a-InGaZnO4 (cooling rate 3 K/ps), Zn atom (neighbours O at 2.02, 2.04, 2.10 and 2.11 Å; H at 1.76 Å; nearest metal Zn at 2.77 Å; 1.76 Å from the defect) at interstitial H (charge -1; as H on metal; nearest metals Zn at 1.8 Å, In at 2.0 Å, Zn at 2.1 Å, Ga at 3.1 Å and Ga at 3.4 Å)
functional: r2SCAN meta-GGA
remark: such values missed their lab check; a learned potential made the glass; usually not the lowest form at this charge; includes a lasting rearrangement of the glass
electric quadrupole interaction constant C_Q(⁶⁷Zn): 20.9 MHz
EFG tensor asymmetry: 0.21